DFT results

r2SCAN+rVV10 run on MgSb2 in Immm finished: total magnetic moment per atom = 0.0 μB/atom
r2SCAN+rVV10 run on BiY2O2 in I4/mmm finished: total magnetic moment per atom = 0.0 μB/atom
r2SCAN+rVV10 run on SnPbCaTe3 in Imm2 finished: total magnetic moment per atom = 0.0 μB/atom
r2SCAN meta-GGA run on ZrHf2B4P in P-6m2 finished: total magnetic moment per atom = 0.0 μB/atom
r2SCANh run on Ba3Ti3O12B2 in P31m finished: total magnetic moment per atom = 0.0 μB/atom
r2SCAN meta-GGA run on Ga2PtTe2 in R-3m finished: total magnetic moment per atom = 0.0 μB/atom
DFT (PBEsol) run on In3Mg2Li in P4/mmm finished: total magnetic moment per atom = 0.0 μB/atom
r2SCAN meta-GGA run on Ni4AgO5 in C2/m finished: total magnetic moment per atom = 0.0 μB/atom
HSE06 hybrid DFT run on ordered W0.5Mo0.5O2 in P-1 finished: total magnetic moment per atom = 0.0 μB/atom
r2SCAN meta-GGA run on CaGa2O4 in Cmcm finished: total magnetic moment per atom = 0.0 μB/atom
DFT (PBEsol) run on SrCuZnAl3 in P-6m2 finished: total magnetic moment per atom = 0.0 μB/atom
r2SCAN+rVV10 run on Al2GaSb3 in Cc finished: total magnetic moment per atom = 0.0 μB/atom
r2SCAN meta-GGA run on tetragonal scheelite NbLuO4 finished: total magnetic moment per atom = 0.0 μB/atom
r2SCAN meta-GGA run on MgP2N4 in R-3 finished: total magnetic moment per atom = 0.0 μB/atom
r2SCAN meta-GGA run on CoPd3 in P63/mmc finished: total magnetic moment per atom = 0.8 μB/atom; vs experimental value: CoPd3 (phase not stated): saturation moment per atom 0.85 μB (extrapolated to 0 K and infinite field, magnetic induction)
HSE06 hybrid DFT run on Ga2GeSe in Pna2_1 finished: total magnetic moment per atom = 0.0 μB/atom